First-principles data

Compound, Space group, System, Functional, Remark, Shortest interatomic distance to Re at the core in charge state -1 [Å], "Löwdin Q(Re), core site, charge state -1 [e]", "Distance of the lowest-energy site from the dislocation core centre, charge state -1 [Å]", "Percentage excess in Voronoi volume, in the pristine core, at its preferred site in charge state -1 [%]"
silicon (Si), No. 227, "Re substituting for Si at the Lomer dislocation, Burgers vector 1/2⟨110⟩, line along ⟨110⟩, glide plane (001), core structure: 5/7 ring, one defect per 15.4 Å of line", r2SCAN meta-GGA, the crystal between the cell's cores is strongly sheared, 2.30, 0.09, 5.2, -0.7